DFT results

gas-phase reaction TaBr5 + SiH4 → TaHBr4 + SiH3Br by ωB97M(2)//PBE0-D3(BJ) (remark: not checked against measurements) => enthalpy of activation at 298 K (one step, relative to separated reactants) 71.1 kJ mol⁻¹